Task: estimate the LDA result for polar orthorhombic HfO<sub>2</sub> (S.G. 29, Pca21), 1.56% O site vacancies, uncompensated ((111) film at 0% biaxial strain, Hf32O63 cell, single domain, axis 1 the long one and 3 along the polarization as counted from fluorite) (remark: not checked against measurements).
Answer: piezoelectric stress constant e33 -1.59 C/m2, piezoelectric stress constant e31 -1.19 C/m2, piezoelectric stress constant e32 -1.34 C/m2, piezoelectric stress constant e15 -0.15 C/m2 and piezoelectric stress constant e24 0.71 C/m2